Calculated properties

NbOBr₂, vanadium at the Nb position in a sheet, 1 in 8 by LDA (remark: doubtful: it includes the strain energy of another functional's geometry) -> energy of substitution 0.81 eV
Na2TlInS4 (P2/m), Se substituting for S (next to 2 In, 3 Na and 1 Tl), 1 in 16 by r2SCAN+D3(BJ)+SOC -> energy of substitution 0.33 eV